Computed values

When dmbd adsorbed on Ru(10-11) (dmbd: 2,3-dimethylbutadiene) is calculated with r²SCAN+rVV10//rev-vdW-DF2 (remark: the same calculation in rev-vdW-DF2 missed its lab check on binding energies), the harmonic Gibbs free energy of adsorption at 10 Pa and 200 °C is -1.77 eV, the harmonic Gibbs free energy of adsorption at 10 Pa and 300 °C is -1.48 eV and the harmonic Gibbs free energy of adsorption at 10 Pa and 400 °C is -1.19 eV.
When the migration of a lattice Al atom into a neighboring V_Al site in Al2Y in Fd-3m (hop length 2.78 Å, hop vector (0, -0.25, 0.25) in units of the lattice vectors a, b, c) is calculated with r²SCAN + a wind-force scattering model (remark: this method missed its lab check; its sign is often wrong in transition metals), the wind effective charge–resistivity product K for current along the hop direction (negative if the atom is pushed with the electrons) is -240 μΩ·cm.
When the conversion of PtCl2* + H* into PtCl* + HCl* on the Si-terminated PtSi(011) slab (bulk cell with b < a < c) is calculated with optB88-vdW//rev-vdW-DF2 (remark: this method puts whole depositions too far uphill), the reaction energy with each species adsorbed separately is 1.33 eV.
When the band of the bend of GeH bonded to three Si (2 modes per cell) at the reacting site after the step PH3(g) → PH2* + H* (at the two atoms of one dimer (bare Si and bare Ge)) on pristine Si(001)(2×1) (cell covering 2.4 square nanometres) is calculated with r²SCAN+rVV10 (remark: not checked against measurements; this method's intensities are noisy on Si and Ge, and weak ones by twofold or more; the product may have lower forms), the integrated IR absorption intensity per cell, polarised along the surface normal is 0.1 km/mol.
When the reaction [CHO2]* + MoO2Cl2 → Cl* + [CHO2]MoO2Cl* at a full inhibitor layer of HCOOH (bound by HCOOH + OH* → CHO2* + H2O; 4.5 per nm²), less one molecule per cell, on amorphous Al2O3 with 7.2 OH per nm² (1.11 nm² cell, gas at 10 Pa) is calculated with transition-state theory on HSE06-D3(BJ)//r²SCAN+rVV10 (remark: not checked against measurements; one patch of a glass that a learned potential made; other bonds change too; the slab has a lower form; with estimated vibrations), the log10 k_fwd (k_fwd in s⁻¹, adsorbed reactant) at 400 °C is 5.9.
We ran r²SCAN+rVV10 on the reaction phenol → OPh* + H* (by O-H scission) on clean tungsten (110) surface (cell footprint 1.13 nm²) (remark: not checked against measurements) and found that its energy of the adsorbed products relative to the separated reactants is -4.28 eV.
When a surface Ga atom (bonded to 4 O, and to N of the adsorbate; 0.8 Å below the adsorbate-free surface's top heavy atom) beside reacted Sn(NMe2)4 (turned into C8H25N4Sn (with H from the slab, on Ga and O)) on a-InGaZnO4 (6.9 OH/nm²) (θ = 0.86 nm⁻²) is calculated with r²SCAN+rVV10 (remark: one small patch, and a learned potential made the glass; the surface is metastable, as it has a lower form; other products may be lower), the shortest Ga-O bond distance is 1.85 Å, the longest Ga–O bond length is 2.02 Å and the d(Ga–N_ads) is 2.01 Å.
When the gas-phase reaction NbMeCl4 → NbCl4 + Me is calculated with a collision-limit estimate on r²SCAN-D4//PBE0-D3(BJ) (remark: not checked against measurements), the maximum possible log10 k∞ at 200 °C, k∞ in s⁻¹ is 0.5, the maximum possible log10 k∞ at 300 °C, k∞ in s⁻¹ is 3.5 and the maximum possible log10 k∞ at 400 °C, k∞ in s⁻¹ is 5.7.
We ran rev-vdW-DF2 on the band of the skeletal bend at N bonded to two C and Hf (mixed with the Hf-N stretch of N bonded to two C and Hf; rock of CH3 bonded to N; one mode per cell) at the reacting site before the step O-Hf(C5H5)(NMe2)2* → O-HfH(C5H5)(NMe2)* + MeN=CH2 (earlier: HfCp(NMe2)3 binds at O-H and loses NMe2 as HNMe2) on hydroxylated α-cristobalite SiO2(101) (single silanols, 4.9 OH/nm²) (cell covering 1.6 square nanometres) (remark: such values missed their lab check in r2SCAN+rVV10) and found that its harmonic vibrational frequency is 479 cm^-1.
When a free pair of neutral lithium and boron atoms (lowest-energy electronic state found) is calculated with scalar-relativistic r²SCAN, the HOMO energy at 0.05 Å is -9.33 eV, the HOMO energy at 0.07 Å is -10.63 eV, the HOMO energy at 0.1 Å is -11.00 eV, the HOMO energy at 0.125 Å is -10.56 eV, the HOMO energy at 0.15 Å is -10.15 eV and the HOMO energy at 0.2 Å is -9.59 eV.
When Si_ad on Si-terminated C49-TiSi2(110) (as-cleaved surface cell kept, top atoms shifted to the lowest minimum found) is calculated with DFT (PBEsol) (remark: the same calculation in r2SCAN missed its lab check on pure metals' adatoms; its lowest form is 2 × Si vacancy plus 3 × Si adatom; a lower path may exist; a lower form of the defect may exist; may not be converged with the cell's size; uses lower magnetic states in which it wasn't relaxed; another, rearranged cut of this plane is lower; this form of the face wouldn't be stable in equilibrium), the migration energy Em for motion across [001] is 2.58 eV, the saddle-point energy for migration across [001] relative to the path's lowest metastable state is 2.19 eV and the E_saddle (⊥ [001], relative to the unreconstructed defect) is 1.83 eV.
When Ga-substituted m-phase ZrO2 (P21/c) with a Ga cation fraction of 6.25% and a compensating O-vacancy fraction of 1.56% (epitaxially strained to the (001) plane of the polar phase at -1% biaxial strain, in its own lowest-energy orientation, single Zr30Ga2O63 SQS) is calculated with r²SCAN+rVV10, the cell volume per cation is 34.31 Å3 and the mean in-plane stress (tensile positive) is -4.1 GPa.
When the pre-reactive complex in the gas-phase reaction of NbF5 with HN(CH3)2 forming Nb(N(CH3)2)F4 and HF (singlet state) is calculated with ωB97X-D3(BJ), the Nb-F bond length (bond that breaks during the reaction) is 1.88 Å, the Mayer bond index of the Nb-F bond that the reaction cleaves is 0.90, the H-N bond length (bond that breaks during the reaction) is 1.02 Å, the Mayer bond index of the H-N bond that the reaction cleaves is 0.94, the d(Nb–N) for the bond formed by the reaction is 2.33 Å and the Mayer bond index of the Nb-N bond that the reaction creates is 0.41.
When wurtzite AlN with La on 16.7% of the cation sites ((0001) film at 0% biaxial strain, one quasi-random Al40La8N48 cell) is calculated with r2SCAN meta-GGA (remark: the same calculation in r2SCAN+rVV10 missed its lab check), the ε∞,⊥ is 5.10 and the electronic contribution-only relative permittivity ε∞,33, 3 ∥ c is 5.22.
We ran rev-vdW-DF2 on AlH3(ads) on CoAl(110) with Al/Co termination (remark: this method missed its lab check) and found that its adsorption energy, with more negative values meaning stronger binding is -3.63 eV and its ΔEf vs. Al(s) and H2(g) is -2.25 eV.
When tetragonal (P42/nmc) HfO2:Er with Er at a cation-site fraction of 6.25% and compensating V_O at an O-site fraction of 1.56% (epitaxially strained to the (111) plane of the polar phase at -2% biaxial strain, in its own lowest-energy orientation, single Hf30Er2O63 SQS) is calculated with DFT (PBEsol) (remark: the same calculation in r2SCAN+rVV10 missed its lab check; the tetragonal cell is distorted, and is tetragonal only on average), the one third of the trace of the static dielectric tensor at fixed strain is 30.3, the out-of-plane static permittivity at fixed strain, fourfold axis about 55° from the film normal is 27.8, the minimum principal value of the static relative permittivity tensor at fixed strain is 19.3, the ε2^S (static, ε1^S ≤ ε2^S ≤ ε3^S, principal values) is 32.2 and the largest principal static εr at constant strain is 39.6.
When the CoI(CO) + CO dissociation channel of the isolated CoI(CO)2 molecule is calculated with PBE0-D3(BJ)//ωB97X-D3(BJ) (remark: not checked against measurements), the 0 K bond dissociation energy is 1.05 eV.
When the gas-phase dissociative ionization e⁻ + B(allyl)Cl2 → B(allyl)Cl⁺ + Cl + 2 e⁻ is calculated with ωB97M-V//ωB97X-D3(BJ) (remark: not checked against measurements), the minimum energy thermochemically required for the reaction at 0 K is 11.69 eV.
When anatase TiO2 ((101) film at 0% biaxial strain, space group I41/amd, the ideal anatase cell's axes, single domain at 0 K and fixed strain) is calculated with DFT-LDA (remark: the same calculation in r2SCAN+rVV10 missed its lab check), the secant permittivity along the film normal between ±1 MV/cm is 49.6, the induced OOP polarization at a bias field of 1 MV/cm is 4.30 μC cm⁻² and the out-of-plane Wst at 1 MV/cm is 2.14 J/cm³.
We ran RPBE//rev-vdW-DF2 on the elementary step SiH2F2* + * → SiHF2* + H* on tetragonal WSi2(112) with Si termination and found that its intrinsic activation energy of the surface step, from the adsorbed reactant is 0.55 eV and its ETS relative to the gas-phase reactant is 0.65 eV.
We ran r²SCAN+rVV10 on rev-vdW-DF2 geometries on an ordered monolayer of the carboxylic acid C12H24O2 (R-COOH → RCOO* + ½ H2, R = undecyl) on bare Cu(100) substrate (coverage 4.51 molecules nm⁻², 2 per surface cell) (remark: not checked against measurements) and found that its average reaction energy per adsorbate (uncoated surface and gas as reference, negative = favourable) is -2.04 eV and its surface work function prior to functionalisation is 4.65 eV.
We ran HSE06//r²SCAN+rVV10 on the removal of one surface atom as AlCl3(g) on AlN(10-10) from a bare start, with 4.3 N per nm² substituted, each by 3 Cl (simulation cell with a 0.93 nm² cross-section parallel to the surface) (remark: not checked against measurements; a rebuilt layer, which a real surface needn't reach; an upper bound) and found that its removal energy at the easiest site found, with any ligands taken from the surface is 0.91 eV.
We ran PBEsol + Boltzmann transport with a constant mean free path on Lu3Ni8Al in P6_3/mmc (r2SCAN lattice parameters and atomic positions) (remark: not checked against measurements) and found that its transverse orbital magnetoresistance Δρ/ρ at Bλ = 100 T nm (averaged over three axes) is 5.4 %, its transverse orbital magnetoresistance Δρ/ρ at Bλ = 1000 T nm (averaged over three axes) is 95 %, its ordinary (orbital) longitudinal magnetoresistance averaged over three axes at a field–mean-free-path product of 100 T nm is 2.7 % and its ordinary (orbital) longitudinal magnetoresistance averaged over three axes at a field–mean-free-path product of 1000 T nm is 32 %.
When O_ad on free-standing ML 2H-MoS2 at 4% tensile biaxial strain is calculated with HSE06 hybrid DFT (remark: not checked against measurements), the E_f(q = 0), O2 gas reference is -0.43 eV.